Calculated properties

At the r2SCAN meta-GGA level, rhombohedral Ti2In2N(0001) surface in No. 166 (remark: on (0001), next to In) shows an energy barrier for H2O dissociation from the molecularly adsorbed state (r²SCAN) of 1.00 eV, a DFT-r2SCAN reaction barrier for H2O dissociation starting from the free molecule and clean surface of 0.76 eV, a r2SCAN energy of H2O fragments coadsorbed on neighboring sites of 0.02 eV and a r2SCAN TS energy for H2O dissociation relative to the gas-phase molecule and clean surface of 0.759 eV.
At the r2SCAN meta-GGA level, tetragonal HfCuGe2(112) surface in No. 129 (remark: on (112), O next to Hf, H to Cu and Hf) shows an energy barrier for H2O dissociation from the molecularly adsorbed state (r²SCAN) of 0.45 eV, a r2SCAN energy of H2O fragments coadsorbed on neighboring sites of -2.18 eV and a r2SCAN TS energy for H2O dissociation relative to the gas-phase molecule and clean surface of -0.647 eV.